gas-phase reaction Mg(triaz)2 → Mg(triaz) + triaz, triaz: 1,3-diisopropyltriazenido by a collision-limit estimate on PBE0-D3(BJ) (remark: not checked against measurements) → log10 of an upper bound on the high-pressure rate constant in s⁻¹ (200 °C) -23.6, log10 of an upper bound on the high-pressure rate constant in s⁻¹ (300 °C) -15.8, log10 of an upper bound on the high-pressure rate constant in s⁻¹ (400 °C) -10.2
HfZrO4 (P-1), B on O's site, an ordered alloy, on the 2i site with 1 Hf + 2 Zr + 1 O neighbours at a mean 2.20 Å by r2SCAN with HSE06 band edges (remark: a charge may not be stable; the host's gap may be too narrow) → transition level above valence band (+1/0) 4.37 eV, transition level below conduction band (+1/0) 1.01 eV, transition level above valence band (0/-1) 4.43 eV, transition level below conduction band (0/-1) 0.94 eV
solid La2(C4H14NSi2)6 (C4H14NSi2 has SMILES C[SiH](C)[N-][SiH](C)C), crystalline molecular solid, P1̄ symmetry, primitive-cell Z = 2 by r2SCAN+rVV10//rev-vdW-DF2 (remark: the same calculation in rev-vdW-DF2 missed its lab check on differences between like compounds; melting and decomposition are ignored) → log10 of the vapor pressure in Pa (25 °C) -7.2, log10 of the vapor pressure in Pa (125 °C) 0.3, log10 of the vapor pressure in Pa (175 °C) 2.7, log10 of the vapor pressure in Pa (225 °C) 4.7, sublimation temperature at a vapor pressure of 1 Torr 434 K
the gas-phase dissociative electron attachment e⁻ + WOF4(OMe2) → WOF3(OMe2)⁻ (as loosely held pieces) + F by ωB97M-V//ωB97X-D3(BJ) (remark: not checked against measurements; a ground state's spin is unsure) → thermochemical threshold energy at 0 K 3.63 eV
gallium zinc oxide (amorphous, 1 Ga per 1 Zn), O atom (neighbours Ga at 1.88 Å (which has 3 O), Ga at 1.91 Å (4 O), Zn at 2.11 Å (4 O); 2.83 Å from the defect) at an O vacancy holding one H (charge 0; as H on metal; the missing O was bonded to 1 Ga and 3 Zn; nearest metals Zn at 2.0 Å, Zn at 2.0 Å, Ga at 2.0 Å, Zn at 2.1 Å and Zn at 3.6 Å) by HSE06 on r2SCAN geometries (remark: a learned potential made the glass; this form is never the stable one in HSE06) → net s spin on the atom (in its PAW sphere) 0.012 electrons, net p spin on the atom (in its PAW sphere) 0.085 electrons
W (Im3̄m, #229), substitutional Zn solute on the W site at a coherent (112) twin boundary by PBEsol on r2SCAN geometries (remark: not checked against measurements) → segregation energy (on the site nearest the fault plane, negative if bound) 0.104 eV, segregation energy (on the lowest site near the fault, negative if bound) -0.312 eV
the gas-phase dissociative ionization e⁻ + RuCp(dmpd) → RuCp⁺ + dmpd + 2 e⁻, dmpd: 2,4-dimethylpentadienyl by B2GP-PLYP-D3(BJ)//ωB97X-D3(BJ) (remark: not checked against measurements; spin-contaminated) → thermochemical threshold energy at 0 K 11.27 eV
CCN adsorbed on Ni-terminated δ-Ni2Si(100) (axes b < a < c) by optB88-vdW//rev-vdW-DF2 (remark: the same calculation in rev-vdW-DF2 missed its lab check) → formation energy (against CH4(g), NH3(g) and H2(g)) 4.61 eV
CoSi₂ (Fm3̄m, #225), interstitial Ti by r2SCAN (remark: not checked against measurements) → solution energy (against bulk Ti) -1.18 eV
GaN:Mg (P63mc, [Mg] = 2.7×10²¹ cm⁻³, 6.25% of Ga sites), neutral dopants arranged periodically, fixed undoped r2SCAN cell, without spin-orbit interaction by LAK on r2SCAN geometries (remark: not checked against measurements) → Fermi level below the valence band edge (undoped host with as many holes in rigid bands) 0.266 eV, density of states at the Fermi level (undoped host with as many holes in rigid bands) 1.6e+22 per eV per cm³
clean (110)-oriented InAs surface, reaction Bi (adatom) + As (top layer) → Bi (top layer) + As (adatom) (an adatom's exchange into the top layer), 1.57 nm² slab cell by HSE06-D3(BJ)//r2SCAN+rVV10 (remark: not checked against measurements) → reaction energy 0.57 eV, reaction energy (to the product, at the best site found) 0.49 eV
the reaction RuCp2* + O* → Ru(cyclo[CCHCHCHCH])(Cp)* + OH* on Ru(10-15) by rev-vdW-DF2 (remark: this method puts whole depositions too far uphill) → reaction energy (each species adsorbed separately) -0.78 eV
Si(111), with one H on each top Si atom, etch step (*Si)GeH2F + HF(g) + H2O(g) → *SiH + GeH2F2(g) + H2O(g) (HF breaking the last Ge-Si back bond, with H2O as the proton's relay), 1.15 nm² cell by HSE06-D3(BJ)//r2SCAN+rVV10 (remark: r2SCAN+rVV10 missed its lab check on barriers) → activation barrier (from the adsorbed state) 2.18 eV, transition-state energy (relative to the separated reactants) 1.27 eV, reverse barrier (from the adsorbed products) 1.71 eV
aminated monoclinic HfO2(001), with 3.8 bridging NH2 and 3.8 bridging OH per nm², after adsorbing 1.9 HCl per nm², 1.05 nm² cell by r2SCAN+rVV10 (remark: a rebuilt layer, which a real surface needn't reach; the starting surface has a lower form) → mean Bader charge before the modification (surface N bonded to 1 H of the added atoms) -1.33 e, mean Bader charge after the modification (surface N bonded to 1 H of the added atoms) -1.19 e, mean length of the intact back bonds to Hf before the modification (surface N bonded to 1 H of the added atoms) 2.200 Å, mean length of the intact back bonds to Hf after the modification (surface N bonded to 1 H of the added atoms) 2.341 Å
the gas-phase dissociative ionization e⁻ + SiMe2I → SiMeI + CH3⁺ + 2 e⁻ by PBE0-D3(BJ)//ωB97X-D3(BJ) (remark: not checked against measurements) → thermochemical threshold energy at 0 K 12.54 eV
WSi₂ (I4/mmm, #139), N substituting for Si at the (110) stacking fault, R = 1/4[11̄1] by r2SCAN (remark: not checked against measurements; a lower structure may be missing) → segregation energy (on the site nearest the fault plane, negative if bound) -0.730 eV
perovskite (SrTiO₃)_4 cell with In occupying 1 and Nb occupying 1 of the Ti positions, lowest-energy configuration found, zero stress, space group P1, pseudocubic axes a ≤ b ≤ c, single-domain response at 0 K and constant strain by r2SCAN+rVV10 with PBEsol's Born charges and ε∞ (remark: this method missed its lab check; functionals disagree on how polar it is; seems to include a switch that may be irreversible; the cell is polar, so this may be a frozen ferroelectric's response; omits the quantum motion that keeps real SrTiO3 non-polar) → permittivity between fields of ±1 MV/cm (along c) 123, polarization induced by 1 MV/cm (along c, in the stiffer sense) 6.84 μC/cm², energy density stored at 1 MV/cm (along c, in the stiffer sense) 2.90 J/cm³, polarization induced by 1 MV/cm (along c, in the softer sense) 14.71 μC/cm², energy density stored at 1 MV/cm (along c, in the softer sense) 5.10 J/cm³
CuAu-ordered GaAlAs2 (P-4m2), C on As's site, an ordered alloy by r2SCAN → Bader charge of the C atom (defect charge -1) -2.18 e
stack of pseudomorphic Si on Si0.75Ge0.25(001), interface-2 by r2SCAN (remark: not checked against measurements) → conduction band offset (CBM of Si less that of Si0.75Ge0.25) -0.19 eV
amorphous In-Ga-Zn oxide (In:Ga:Zn = 3:1:2), O atom (bonded to 1 In and 2 Zn; 3.89 Å from the defect) at interstitial H (charge -1; as a hydroxyl; nearest metals Zn at 2.5 Å, Ga at 2.6 Å, Zn at 2.6 Å, Zn at 2.6 Å and In at 2.7 Å) by r2SCAN (remark: such values missed their lab check; a learned potential made the glass; it may ionize in a larger cell; metals trap two of the electrons, and in HSE06 such forms are almost never as stable as charge +1; includes a lasting rearrangement of the glass) → quadrupole coupling C_Q of ¹⁷O 4.21 MHz, field-gradient asymmetry η 0.85
Bi₃Sr₄ (I4̄3d, #220), relaxed using the r2SCAN functional by r2SCAN + Boltzmann transport with a constant relaxation time (remark: this method missed its lab check on Hall coefficients for a constant mean free path; without dispersion, so weakly bound layers or chains may lie too far apart) → ordinary weak-field Hall coefficient at 295 K (negative if electron-like) 39.0 ×10⁻¹⁰ m³/C
AlN(0001) with 0.75 F per top-layer Al atom, Al atom (in C2H6Al; bonded to 2 C, and to 2 F of the surface) of reacted AlMe2Cl (split into C2H6Al (on Al and F) and Cl (on Al)), adsorption density 1.00 nm⁻² by r2SCAN ΔSCF on r2SCAN+rVV10 geometries (remark: its lab check passed, but had no case like this; the slab has an unscreened polarization field; other products may be lower) → final-state (screening) part of the Al 2p3/2 shift (relative to the substrate's own line) 0.87 eV
near-interface Si dangling bond with three Si neighbours in HfO₂/SiO₂/Si(001), 0.6 Å into the Si from interface 4, the lower (001) face of Si against SiO2, total charge 0, reaction: Si• + HF → Si-F + H by r2SCAN (remark: one path at one site in one model; the released atom ends up bonded, not free; not checked against measurements) → energy of the transition state relative to the neutral dangling bond alone and HF in the gas 1.10 eV, energy of the final state relative to the neutral dangling bond alone and HF in the gas -0.26 eV, reaction energy from separated reactants to separated products 0.51 eV
an isolated pair of neutral Y and Pd atoms, lowest electronic state found, classical scattering by the repulsive part of the potential, Pd striking Y at rest, by laboratory energy by scalar-relativistic r2SCAN (remark: not checked against measurements) → nuclear stopping cross section (at 220 eV) 499 eV Å², nuclear stopping cross section (at 659 eV) 989 eV Å², nuclear stopping cross section (at 2197 eV) 1920 eV Å², nuclear stopping cross section (at 6591 eV) 3030 eV Å²